Simulation summary

TaWMoCo9 [R3m], Zr substituting for Ta, 1 in 4 / r²SCAN / unit cell dimension a 5.073 Å / cell length c 18.42 Å / average distance from the dopant site to its 12 nearest neighbors 2.583 Å / per-atom volume change ΔV/V_0 0.527 %
Ga2AlBN4 [#111], neutral V_Ga defect, calculated in a cell of 32 atoms / vdW-DF-cx / total magnetic moment per cell 3 μB / largest single-site spin moment (m_max) 0.428 μB
KIrS2(11-20) slab [#164], film thickness 3.7 Å / HSE / E_surf 0.77 J/m2
HfZr2TiSi4O16 [P-4m2] / GGA-PBEsol / V/N 10.6 Å^3/atom
Ni3Ge2 [#166] / vdW-DF-cx / calculated band gap 0.00 eV
MgHgZnS3 [#5], Au_Hg defect, substitution level 1/5 / HSE / calculated max. energy gap near E_F 1.232 eV / calculated HOMO-LUMO gap 0.802 eV / total magnetic moment per cell 1 μB / largest single-site spin moment (m_max) 0.311 μB
NiNbO4(001) slab [#12], film thickness 6.1 Å / r²SCAN / calculated band gap 0.16 eV
PbGe3STe3 [#8] / GGA-PBEsol / avg. distance from Te to its 6 NNs 3.041 Å
ordered AlTe0.25S0.75 [#221] / r²SCAN / V/N 19.4 Å^3/atom
MgHfNi [#189] / r²SCAN / average DOS within approximately ±0.4 eV of the Fermi level 0.752 states/eV per atom
Na2LiPSe4(100) slab [#82], film thickness 10.7 Å / HSE / calculated band gap 2.61 eV
Zr3C2(11-20) slab [#166], film thickness 5.0 Å / HSE / calculated band gap 0.00 eV
ZrNiGa [#189], Hf_Zr defect, substitution level 1/9 / HISS / average DOS within approximately ±0.4 eV of the Fermi level 0.278 states/eV per atom
KNa2VO4 [#121], Hg_Na defect, substitution level 1/8 / GGA-PBEsol / total magnetic moment per cell 1 μB / largest single-site spin moment (m_max) 0.229 μB
CdZnGeSe4 [#82], Ga_Zn defect, substitution level 1/5 / r2SCAN-L / calculated max. energy gap near E_F 0.960 eV / calculated HOMO-LUMO gap 0.000 eV
ZrPd2Zn2 [P4/mbm], (100) surface, 11.0 Å film / HSE / calculated band gap 0.00 eV